According to r2SCAN+rVV10, Cs2S3Ti (space group Cmcm) (species: HgS ZnS, start: crystal) has an energy given off on taking up solid HgS of 0 eV per formula unit of HgS, a first-step HgS uptake by mass of 0.0 %, an energy given off on taking up solid ZnS of 0.03 eV per formula unit of ZnS and a first-step ZnS uptake by mass of 23.8 %.